DFT results

| crystal | space group | case | functional | remark | result |
|---|---|---|---|---|---|
| the product complex of the gas-phase ligand exchange Ta(CH3)3Cl2 + BH3 → TaH(CH3)2Cl2 + BH2CH3 | - | singlet | ωB97X-D3(BJ) | - | S_rel (298 K, 1 bar, separated reactants as zero) -167.1 J/(mol K); r(Ta–B) for the extra bond linking the two reactants 2.26 angstrom; Ta–B Mayer BO (additional inter-reactant bond) 0.64; Ta–H bond length for the shorter additional bond between the two reactants 2.00 angstrom; Mayer bond order of the shorter additional Ta-H bond between the two reactants 0.35; Ta–H bond length for the longer additional bond between the two reactants 2.08 angstrom |
| non-crystalline Si3N4 with 4.3 surface NH2 and 4.3 surface NH per square nanometer | - | reaction [C4H10N]H* + HfCp(NMe2)3 → [C4H10N]Hf(C5H5)(NMe2)2* + HNMe2 (HfCp(NMe2)3 = (cyclopentadienyl)tris(dimethylamido)hafnium) at a full inhibitor layer of butylamine (bound by BuNH2 → C4H11N*; 1.7 per nm²), less one molecule per cell,, 10 Pa gas pressure, 1.16 nm² cell | transition-state theory on optB88-vdW//r²SCAN+rVV10 | not checked against measurements; its edge-sharing tetrahedra may be unusually reactive; one patch of a glass that a learned potential made; the slab has a lower form; with estimated vibrations | Arrhenius activation energy of the surface reaction starting from the adsorbed state at 250 °C 0.70 eV; decadic logarithm of the rate coefficient in s⁻¹ for reaction out of the adsorbed state at 250 °C 5.0; log10(k_rev/s⁻¹) at 250 °C 12.8; decadic logarithm of the reaction probability per incident molecule at 250 °C -1.2 |
| Ru(0001) with a (2×2) overlayer of 0.25 ML O in hcp hollow sites | - | reaction SiMe3(NMe2) → C5H14NSi* + H* (by C-H scission, on the surface's metal atoms; SiMe3(NMe2) = (dimethylamino)trimethylsilane), cell footprint 1.01 nm² | rev-vdW-DF2//r²SCAN+rVV10 | r2SCAN+rVV10 missed its lab check on barriers | transition-state energy relative to the adsorbed state 0.36 eV; E_TS − E(separated reactants) -0.54 eV |
| gas-phase reaction Cu(C5Me5)2 → Cu(C5Me5) + C5Me5 | - | - | a collision-limit estimate on r²SCAN-D4//PBE0-D3(BJ) | not checked against measurements; the functionals disagree widely | log10 of an upper bound on the high-pressure rate constant in s⁻¹ at 200 °C -8.8; log10 of an upper bound on the high-pressure rate constant in s⁻¹ at 300 °C -3.8; log10 of an upper bound on the high-pressure rate constant in s⁻¹ at 400 °C -0.3 |
| monoclinic hafnium oxide | P21/c, monoclinic | complex formed by a H interstitial and a H interstitial, spin magnetic moments of 0 and 1 μB in charge states 0 and -1, respectively | HSE06 | one charge is never the lowest (negative U); one vibration describes it poorly; the host also self-traps holes; such values missed their lab check | FWHM at 0 K of the luminescence from hole capture by a centre of charge -1 0.66 eV |
| a-In-Ga-O (cation ratio In:Ga = 1:5) | - | O atom (bonded to 1 In and 2 Ga at 1.82 to 2.16 Å), pristine, quenched model 2 | r²SCAN | such values missed their lab check; a learned potential made the glass | ¹⁷O NMR quadrupolar coupling parameter C_Q 6.04 MHz; asymmetry parameter of the nuclear quadrupole interaction 0.84 |
| rhombohedral yttrium oxyfluoride | R-3m, rhombohedral | S substitutional on F | DD-RSH-CAM | - | minimum S–O interatomic distance in charge state +5 1.52 angstrom; off-center distance of the S dopant, charge state +5 2.25 angstrom; minimum S–O interatomic distance in charge state +1 1.69 angstrom; off-center distance of the S dopant, charge state +1 0.69 angstrom; minimum S–Y interatomic distance in charge state -1 2.53 angstrom; off-center distance of the S dopant, charge state -1 0.11 angstrom |
| gas-phase dissociation MoO2(OMe) → MoO2 + OCH3 | - | - | ωB97M-V//ωB97X-D3(BJ) | not checked against measurements | D_0 4.37 eV |
| Pd solute at the Σ9(221)[1-10] STGB in fcc Cu | - | 1 solute atom per 0.77 nm² | RPBE | only its sign in r2SCAN was checked against measurements | Rice-Wang strengthening energy per solute atom (positive = strengthening, negative = embrittling), solute in its most stable site on either fracture surface -0.02 eV |
| amorphous InGaZnO4 of low density (5.24 g/cm³) | - | O atom (bonded to 1 In, 2 Ga and 1 Zn at 1.89 to 2.31 Å), defect-free, quenched sample 5 | r²SCAN with semicore states | such values missed their lab check; a learned potential made the glass | ¹⁷O NMR quadrupolar coupling parameter C_Q 2.73 MHz |
| rock salt AlN with O on 6.25% of the anion sites and compensating vacancies on 2.08% of the cation sites | - | stress-free, Al47N45O3 cell | HSE06 on r²SCAN+rVV10 geometries | the same calculation in r2SCAN+rVV10 missed its lab check | total energy relative to the wurtzite structure 283.3 meV per formula unit |
| cubic indium phosphide | F-43m, cubic | Nb substitutional on In | DD-RSH-CAM | - | q_min (lowest stable charge state) 0.00 e |
| Rh (rhodium) | Fm-3m, cubic | Ag at a substitutional site | RPBE on r²SCAN geometries | not checked against measurements | Ag defect formation energy (reference: elemental bulk Ag) 1.07 eV |
| gaseous Co(MeCp)(CO) | - | name: carbonyl(methylcyclopentadienyl)cobalt | PBE0-D3(BJ)//ωB97X-D3(BJ) | the singlet is spin-contaminated, so the true gap is probably about twice this | E(singlet) − E(triplet) 0.52 eV |
| the gas-phase ligand exchange WCl6 + SiH3N(CH3)2 → W(N(CH3)2)Cl5 + SiH3Cl | - | - | PBE0-D3(BJ)//ωB97X-D3(BJ) | not checked against measurements; part of the path wasn't followed, so the barrier may be higher | ΔH‡ (298 K, singlet path, vs. separated reactants) 92.7 kJ/mol |
| bare C54-phase TiSi2(001) | - | reaction Ru(tmm)(CO)3 → Ru(CO)3* + tmm* (Ru(tmm)(CO)3 = tricarbonyl(trimethylenemethane)ruthenium) at a full inhibitor layer of pyridine (bound by pyridine → C5H4N* + H*; 3.8 per nm²), less one molecule per cell,, cell footprint 1.57 nm² | rev-vdW-DF2//r²SCAN+rVV10 | not checked against measurements; from a constrained structure, not a true saddle; the inhibitors move aside, over an unknown barrier; the slab has a lower form; the true top may be higher | E_TS − E(separated reactants) 1.09 eV; transition-state energy relative to the adsorbed state 1.66 eV; transition-state energy difference between the inhibited and uninhibited surfaces (inhibited − uninhibited, each at its best site) 3.54 eV |
| gas-phase dissociative ionization e⁻ + Zn(allyl)Cl → ZnCl⁺ + allyl + 2 e⁻ | - | - | CCSD(T)//ωB97X-D3(BJ) | not checked against measurements | 0 K thermochemical threshold energy 11.52 eV |
| clean (0001)-oriented α-Al2O3 surface | - | C atom (in C5H5; bonded to H and 2 C; one of 4 alike) of reacted ZrCp(NMe2)3 (split into C6H18N3Zr (on Al and O) and C5H5 (on Al)), θ = 0.73 nm⁻² | r²SCAN on r²SCAN+rVV10 geometries | other products may be lower | ground-state Bader charge of C -0.12 e; Bader atomic charge q(C) in the core-hole final state, hole charge counted -1.23 e; increase in the adsorbate's Bader electron population with the core hole (an overestimate of the charge transfer) 0.13; range of initial-state C 1s core-level shifts among like atoms (max − min) 0.23 eV |
| quartz (silica) | P3221, trigonal | complex formed by an As substitutional on Si and an O self-interstitial, charge 0, spin 1/2, about C1 symmetry, nucleus: O with 1 Si at 1.61 Å and 1 As at 1.75 Å, 2.4 Å from the atom with the most spin | r²SCAN on HSE06 geometries | in a test radical the isotropic part was over 25% off the all-electron value | Fermi contact hyperfine coupling a_iso of ¹⁷O -6.86 MHz; anisotropic part b of the ¹⁷O hyperfine interaction (A∥ = a_iso + 2b) -8.27 MHz |
| CoSi2 (cobalt disilicide) | Fm-3m, cubic | free-standing (111) nanofilm (thickness 3.07 nm), 30 atomic planes, both surfaces ending in Si 0.77 Å above the adjacent Co plane as cut | PBEsol on rescaled r²SCAN geometries | not checked against measurements | E − E_bulk per atom at 0 K 0.088 eV atom⁻¹; surface excess energy based on nominal area at 0 K 1.73 J/m² |
| amorphous GeS2 | - | reaction Ge-S + HF → Ge-F + H-S of one molecule with one Ge-S bond, at one 2.27 Å bond picked as typical, with the attacked Ge bonded to 4 S, and the leaving S to 2 Ge at an angle of 82° to the bond | r²SCAN+rVV10 | this method missed its lab check on reaction energies; a learned potential made the glass | net reaction energy E_rxn (reference: molecule in vacuum and empty glass matrix, negative values favorable) -0.24 eV |
| the reaction Pt(CH2)(CH3)* → Pt(CH3)* + CH2* on Si-terminated PtSi(011) (axes b < a < c) | - | - | optB88-vdW//rev-vdW-DF2 | this method puts whole depositions too far uphill | ΔE_r (each adsorbed species calculated separately) 0.06 eV |
| monoclinic zirconia | - | Cr substitutional on Zr | r²SCAN | - | μ_Cr in the PAW sphere at defect charge state q = 0 1.93 Bohr magnetons; μ_Cr in the PAW sphere at defect charge state q = -1 2.65 Bohr magnetons; μ_Cr in the PAW sphere at defect charge state q = -2 3.30 Bohr magnetons |
| amorphous indium gallium zinc oxide with an atomic ratio of In:Ga:Zn = 10:1:1 | - | O atom (neighbours In at 2.08 Å (which has 5 O), In at 2.11 Å (6 O), In at 2.16 Å (6 O)), defect-free, melt-quenched sample 2, broadened by 1 eV, energy scale aligned to the experimental peak of ZnO | r²SCAN with a full core hole | such values missed their lab check; a learned potential made the glass | onset energy of the oxygen K-edge NEXAFS spectrum at the 0.25 Mb level 531.03 eV; E_centroid (O K-edge XAS, 528–548 eV) 538.24 eV; E_peak (O K-edge XAS, peak 1 of 2) 533.2 eV; O K-edge photoabsorption peak location (no. 2 of 2) 537.5 eV |